Relaxed structures from a DFT study of C on O's site next to C on Si's site in SiO2 (P3221)

They can include metastable forms and reference structures, such as a clean host or a free molecule. Learned potentials proposed many of the starting structures, and made any amorphous part.

A periodic cell (C2O95Si47, charge +2), relaxed in r2SCAN:
144
Lattice="-12.2978 4.2601 0 -2.4596 -12.7802 0 7.3787 4.2601 10.8319" pbc="T T T"
Si -6.101 -2.01 0.008
Si -1.148 -2.002 0.007
Si -8.543 2.271 0.052
O -4.484 -10.378 0.599
O -10.199 -6.652 0.708
O -9.58 -1.73 0.666
O -4.657 -1.726 0.673
O -11.985 2.505 0.662
O -7.068 2.532 0.65
O -2.322 -6.041 0.77
O -4.916 -6.705 0.952
C -13.146 -6.466 0.962
O -7.554 -6.149 1.018
O -7.123 -2.563 1.136
O -12.092 -2.468 1.102
O -2.171 -2.477 1.157
O -9.527 1.776 1.229
O -4.566 1.775 1.17
O -1.877 -10.924 1.644
Si -11.318 -6.584 1.836
Si -1.211 -6.51 1.837
Si -8.567 -2.287 1.797
Si -3.629 -2.249 1.803
Si -11.009 1.97 1.841
Si -6.051 1.989 1.799
Si -3.673 -10.753 1.921
Si -6.234 -6.549 1.863
O -9.171 -3.664 2.395
O 0.756 -3.683 2.442
O -4.147 -3.645 2.418
O -6.6 0.605 2.418
O -1.666 -7.936 2.465
O -1.581 0.601 2.498
O -11.546 -7.982 2.565
O -6.496 -7.984 2.551
O -11.144 -5.353 2.837
O -3.595 -9.582 2.98
O -6.002 -5.423 2.992
O -1.117 -5.424 3.019
O -8.435 -1.199 2.984
O 1.316 -1.185 3.03
O -3.517 -1.136 2.977
O -5.991 3.089 2.978
Si -10.131 -4.265 3.54
Si -5.068 -4.257 3.594
Si -0.172 -4.271 3.632
Si -7.513 -0.028 3.598
Si -7.524 -8.562 3.655
Si -2.606 -8.476 3.664
Si -2.581 -0.021 3.65
Si -10.039 4.168 3.743
O -8.477 -7.383 4.208
O -11.054 -3.125 4.202
O -6.012 -3.109 4.22
O -3.489 1.172 4.236
O -3.522 -7.324 4.291
O -1.102 -3.112 4.255
O -8.473 1.088 4.264
O 1.355 1.088 4.359
O -9.226 -4.946 4.686
O -1.698 -9.171 4.786
O 0.763 -4.876 4.803
O -4.113 -4.82 4.772
O -6.551 -0.606 4.769
O -1.643 -0.613 4.814
O -9.078 3.558 4.87
O -4.206 3.62 4.879
Si -8.589 -6.262 5.365
Si 1.251 -6.291 5.396
Si -3.611 -6.191 5.447
Si -6.05 -2.005 5.391
Si -1.106 -2.005 5.429
Si -3.585 2.249 5.444
Si -8.517 2.166 5.464
Si 1.307 2.261 5.48
O -7.138 -5.939 6.008
O -9.549 -1.855 5.979
O 0.379 -1.803 6.022
O -2.115 2.549 6.03
O 2.783 2.555 6.049
O -2.169 -5.969 6.13
O -4.588 -1.804 6.053
O -7.035 2.402 6.058
O 0.284 -6.784 6.592
O -4.661 -6.662 6.584
O -7.057 -2.503 6.562
O -2.091 -2.468 6.628
O -4.547 1.683 6.618
O -7.078 5.993 6.561
O 2.812 -2.593 6.666
O 0.326 1.81 6.676
Si -8.548 -2.327 7.14
Si -6.141 -6.446 7.173
Si 1.323 -2.299 7.239
Si -3.566 -2.243 7.216
Si -6.012 1.972 7.223
Si -1.165 2.048 7.24
Si 3.767 1.997 7.206
Si -1.162 -6.534 7.264
O -9.028 -3.693 7.836
O 3.19 0.612 7.78
O -1.738 0.653 7.808
O -4.182 4.962 7.839
O -1.719 -7.92 7.871
O 0.754 -3.658 7.89
O -4.042 -3.646 7.894
O -6.529 0.581 7.907
O 3.79 -5.441 8.31
O -6.069 -5.294 8.348
O 1.354 -1.162 8.386
O -3.575 -1.143 8.405
O -5.976 3.108 8.365
O -1.163 3.145 8.425
O 3.862 3.072 8.412
O -1.053 -5.464 8.472
Si -7.601 -0.025 8.906
Si 2.338 -8.55 9.019
Si -4.998 -4.302 8.975
Si -2.616 0.028 8.998
Si 2.303 0.001 8.978
Si -5.073 4.285 9.004
Si -0.133 -4.29 9.079
Si -0.193 4.273 9.053
O -5.95 -2.899 9.469
O 1.417 -7.386 9.655
O -1.106 -3.188 9.744
O -3.571 1.118 9.702
O 1.4 1.135 9.676
O -6.02 5.399 9.678
O -1.104 5.461 9.681
O 3.887 -3.242 9.77
O -6.609 -0.861 10.11
O -1.611 -0.604 10.093
O 3.316 -0.647 10.058
O -4.111 3.668 10.144
O 0.875 -4.874 10.213
O 0.729 3.636 10.215
O 5.764 3.664 10.189
O -4.251 -4.85 10.274
C -6.093 -1.986 10.318
Si 1.357 -6.282 10.823
Si -1.389 -2.023 10.816
Si 3.673 -2.007 10.823
Si -3.641 2.287 10.824

A periodic cell (C2O95Si47, charge +1, net moment 1 μB), relaxed in r2SCAN:
144
Lattice="-12.2978 4.2601 0 -2.4596 -12.7802 0 7.3787 4.2601 10.8319" pbc="T T T"
Si -5.984 -10.523 0.026
Si -8.796 -6.318 0.004
Si -6.106 -2.017 0.012
Si -1.14 -1.999 0.012
Si -8.522 2.294 0.039
O -4.466 -10.339 0.619
O -10.22 -6.712 0.692
O -2.345 -6.065 0.737
O -9.601 -1.75 0.672
O -4.664 -1.733 0.68
O -11.978 2.503 0.667
O -7.048 2.542 0.65
O -4.94 -6.714 0.948
C -13.14 -6.538 0.914
O -7.581 -6.184 1.045
O -7.136 -2.569 1.131
O -12.122 -2.485 1.085
O -2.169 -2.464 1.157
O -9.51 1.798 1.213
O -4.554 1.785 1.185
O -1.917 -10.742 1.71
Si -11.408 -6.631 1.768
Si -1.243 -6.521 1.821
Si -8.581 -2.303 1.798
Si -3.623 -2.235 1.808
Si -10.986 1.983 1.838
Si -6.04 1.996 1.805
Si -3.578 -10.691 1.922
Si -6.246 -6.561 1.875
O -9.179 -3.677 2.399
O -4.136 -3.632 2.425
O -11.502 0.572 2.421
O -6.601 0.609 2.414
O -1.721 -7.905 2.495
O -1.583 0.659 2.484
O -11.487 -7.99 2.622
O -6.49 -7.983 2.594
O -11.17 -5.378 2.763
O -3.709 -9.543 3.036
O -5.996 -5.416 2.985
O -1.132 -5.39 2.962
O -8.434 -1.203 2.973
O 1.345 -1.195 3.043
O -3.499 -1.114 2.969
O -5.986 3.084 2.995
Si -10.178 -4.314 3.497
Si -5.064 -4.252 3.591
Si -0.161 -4.27 3.589
Si -7.512 -0.034 3.59
Si -2.553 0.015 3.621
Si -7.52 -8.574 3.689
Si -2.66 -8.483 3.677
Si -10.007 4.164 3.755
O -11.103 -3.169 4.162
O -6.017 -3.108 4.208
O -1.073 -3.094 4.206
O -8.467 -7.401 4.255
O -3.536 -7.315 4.343
O -8.478 1.073 4.263
O -3.497 1.154 4.26
O 1.369 1.061 4.393
O -9.272 -4.975 4.661
O -1.724 -9.186 4.778
O 0.746 -4.909 4.763
O -4.111 -4.804 4.774
O -6.548 -0.61 4.76
O -1.605 -0.593 4.777
O -9.069 3.536 4.9
O -4.218 3.595 4.917
Si 1.228 -6.331 5.35
Si -8.606 -6.254 5.379
Si -6.054 -2.01 5.387
Si -1.082 -1.99 5.383
Si -3.62 -6.169 5.474
Si -8.515 2.139 5.476
Si -3.592 2.222 5.468
Si 1.301 2.26 5.476
O -9.563 -1.911 5.909
O -7.164 -5.894 6.033
O 0.397 -1.814 5.999
O -4.595 -1.821 6.052
O -7.034 2.335 6.083
O -2.126 2.528 6.063
O 2.771 2.578 6.057
O -2.177 -5.946 6.156
O -7.076 -2.509 6.541
O 0.274 -6.796 6.568
O -4.681 -6.614 6.609
O -2.074 -2.463 6.566
O -4.548 1.642 6.644
O -7.09 6.014 6.584
O 2.808 -2.623 6.671
O 0.332 1.815 6.687
Si -8.572 -2.325 7.103
Si -6.157 -6.378 7.204
Si -3.538 -2.264 7.186
Si 1.321 -2.31 7.23
Si 3.751 2.021 7.218
Si -1.158 -6.536 7.266
Si -6.011 1.929 7.259
Si -1.156 2.041 7.259
O -9.045 -3.68 7.829
O -3.959 -3.693 7.84
O -1.697 0.643 7.844
O 3.18 0.632 7.79
O -1.714 -7.927 7.866
O 0.745 -3.661 7.888
O -4.189 5.024 7.871
O -6.513 0.561 7.99
O 3.728 -5.397 8.217
O -5.966 3.12 8.345
O -6.063 -5.212 8.357
O -3.527 -1.163 8.372
O 1.344 -1.157 8.362
O -1.159 3.147 8.437
O 3.844 3.097 8.424
O -1.024 -5.488 8.487
Si -7.625 -0.081 8.941
Si 2.338 -8.534 9.027
Si -4.954 -4.23 8.966
Si -2.601 0.002 9.007
Si 2.29 -0.002 8.973
Si -5.071 4.29 9.006
Si -0.12 -4.298 9.091
Si -0.184 4.274 9.056
O -5.756 -2.772 9.381
O 1.435 -7.373 9.685
O 3.831 -3.258 9.743
O -1.099 -3.196 9.742
O -3.569 1.093 9.696
O 1.388 1.127 9.681
O -6.028 5.379 9.705
O -1.083 5.465 9.684
O -6.785 -0.958 10.142
O 3.292 -0.664 10.051
O -1.618 -0.627 10.123
O -4.105 3.646 10.126
O 0.886 -4.866 10.228
O -4.211 -4.838 10.244
O 0.738 3.632 10.215
O 5.778 3.656 10.171
C -6.079 -2.006 10.355
Si 3.644 -2.037 10.803
Si -3.657 2.261 10.817

A periodic cell (C2O95Si47), relaxed in r2SCAN:
144
Lattice="-12.2978 4.2601 0 -2.4596 -12.7802 0 7.3787 4.2601 10.8319" pbc="T T T"
Si -8.827 -6.339 0.018
Si -6.108 -2.021 0.024
Si -1.134 -1.996 0.008
Si -8.499 2.315 0.017
Si -5.995 -10.499 0.067
O -4.513 -10.279 0.678
O -10.239 -6.752 0.683
O -2.365 -6.072 0.707
O -9.616 -1.773 0.665
O -4.67 -1.726 0.694
O -11.979 2.497 0.673
O -7.033 2.557 0.652
O -4.959 -6.728 0.946
C -13.172 -6.521 0.871
O -12.146 -2.495 1.045
O -7.602 -6.221 1.058
O -7.146 -2.57 1.136
O -2.172 -2.463 1.145
O -9.491 1.825 1.19
O -4.57 1.787 1.214
O -1.931 -10.477 1.734
Si -11.489 -6.664 1.704
Si -1.261 -6.509 1.792
Si -8.6 -2.319 1.796
Si -3.614 -2.221 1.811
Si -10.96 1.995 1.827
Si -6.053 2.006 1.823
Si -3.541 -10.618 1.932
Si -6.258 -6.576 1.88
O -9.196 -3.69 2.4
O -4.136 -3.612 2.433
O -11.438 0.563 2.397
O -6.629 0.619 2.417
O -1.758 -7.841 2.53
O -1.548 0.704 2.471
O -11.458 -7.998 2.625
O -6.491 -7.985 2.629
O -11.199 -5.407 2.714
O -1.129 -5.338 2.89
O -5.994 -5.414 2.97
O -8.451 -1.209 2.962
O -3.465 -1.089 2.954
O -5.997 3.087 3.023
O -3.769 -9.515 3.095
O 1.373 -1.207 3.053
Si -10.225 -4.355 3.46
Si -0.133 -4.26 3.54
Si -5.066 -4.252 3.586
Si -7.529 -0.045 3.59
Si -2.515 0.049 3.593
Si -7.519 -8.583 3.721
Si -2.681 -8.475 3.691
Si -9.969 4.158 3.751
O -11.168 -3.21 4.114
O -1.024 -3.058 4.132
O -6.03 -3.122 4.209
O -8.45 -7.406 4.3
O -8.497 1.047 4.281
O -3.486 1.152 4.258
O -3.548 -7.322 4.399
O 1.402 1.045 4.406
O -9.315 -4.996 4.641
O 0.732 -4.937 4.724
O -6.548 -0.625 4.742
O -1.57 -0.568 4.75
O -1.713 -9.187 4.765
O -4.101 -4.799 4.76
O -9.027 3.523 4.899
O -4.231 3.57 4.95
Si 1.208 -6.369 5.295
Si -1.058 -1.979 5.329
Si -8.611 -6.234 5.393
Si -6.056 -2.019 5.386
Si -3.625 -6.151 5.496
Si -8.51 2.118 5.492
Si -3.596 2.193 5.486
Si 1.318 2.264 5.46
O -9.564 -2 5.799
O -4.593 -1.832 6.035
O 0.408 -1.817 5.974
O -7.18 -5.837 6.052
O -7.033 2.25 6.121
O -2.134 2.502 6.088
O 2.781 2.596 6.056
O -2.174 -5.934 6.164
O 0.277 -6.796 6.546
O -7.085 -2.501 6.537
O -2.062 -2.492 6.475
O -4.695 -6.562 6.63
O -7.086 6.039 6.61
O 2.796 -2.609 6.68
O -4.548 1.588 6.653
O 0.35 1.83 6.678
Si -8.597 -2.28 7.053
Si -3.508 -2.291 7.141
Si -6.164 -6.298 7.234
Si 1.308 -2.301 7.224
Si 3.751 2.055 7.23
Si -1.147 -6.533 7.259
Si -6.001 1.87 7.305
Si -1.132 2.039 7.264
O -3.893 -3.739 7.764
O 3.18 0.669 7.812
O -1.691 -7.928 7.861
O 3.246 -7.858 7.86
O 0.734 -3.644 7.895
O -1.619 0.641 7.881
O -4.192 5.094 7.893
O 3.637 -5.235 8.004
O -6.469 0.538 8.11
O -3.434 -1.168 8.296
O 1.316 -1.124 8.33
O -5.936 3.13 8.315
O -6.052 -5.126 8.368
O 3.842 3.149 8.418
O -1.142 3.159 8.428
O -1.007 -5.494 8.484
Si 2.344 -8.493 9.041
Si -4.9 -4.147 8.953
Si -7.649 -0.171 8.96
Si -2.569 -0.011 9.001
Si 2.284 -0.004 8.968
Si -5.062 4.301 8.996
Si -0.128 -4.29 9.096
Si -0.163 4.276 9.052
O -5.446 -2.65 9.368
O 1.435 -7.357 9.731
O -1.113 -3.188 9.727
O -3.555 1.087 9.66
O 1.39 1.114 9.705
O -6.032 5.363 9.72
O -1.054 5.459 9.686
O 3.807 -3.319 9.754
O -7.097 -1.289 10.021
O 3.274 -0.714 10.02
O -4.088 3.638 10.101
O -4.152 -4.84 10.194
O -1.628 -0.632 10.157
O 0.752 3.623 10.21
O 5.784 3.651 10.157
O 0.857 -4.854 10.251
C -6.068 -2.06 10.385
Si 3.625 -2.086 10.782
Si -3.665 2.243 10.791
